Computed values

Q: What does r2SCAN+D3(BJ) give for TaNbW2S4Se4 [Pm] (1 + 1 superlattice)?
A: The electronic density of states near the Fermi level (within about 0.4 eV) is 0.394 states/eV per atom.